Calculated properties

[DFT-r2SCAN] InLi2Ge [Fm-3m, #225]: E_form = -0.3 eV atom⁻¹
[DFT-PBEsol] PbZrS2 [P63/mmc]: E_form = -1.2 eV atom⁻¹
[r2SCAN+rVV10] InBi2S4Cl [C2/m, #12]: E_form = -0.7 eV atom⁻¹
[r2SCAN+rVV10] Pd2Hg [I4/mmm]: E_form = -0.2 eV atom⁻¹